Mg2GeSiN4 (Pmn2_1), (110) face, 8.4 Å slab | r2SCAN+D3(BJ)-ATM | E_surf: 1.89 J/m2
NiTaO4 (I4_1md), (110) face, 4.6 Å slab | GGA-PBEsol | electron affinity: 6.38 eV
Hf3Pt2PdZnIn2 (Amm2), (010) face, 12.9 Å slab | HSE03 | DOS near EF (about ±0.2 eV): 0.515 states/eV per atom
IrNi5 (P-62m), (10-10) face, 15.0 Å slab | r²SCAN | DOS near EF (about ±0.2 eV): 1.167 states/eV per atom | degree of spin polarisation around EF: -71.99 % | largest local spin magnetic moment μ_spin: 0.956 Bohr magnetons